{"formula": "AuGa", "sg": "Pnma", "xc": "rMS-RPBEl", "formation energy [eV/atom]": -0.3}
{"formula": "Cd6SeTe5", "sg": "P3m1", "xc": "LDA", "formation energy [eV/atom]": -0.4}
{"formula": "Co2TaSi2", "sg": "I4/mmm", "xc": "LDA", "formation energy [eV/atom]": -0.6}
{"formula": "PbSi3Ge4", "sg": "P3m1", "xc": "HSE06", "remark": "doubtful: it includes the strain energy of another functional's geometry", "formation energy [eV/atom]": 0.2}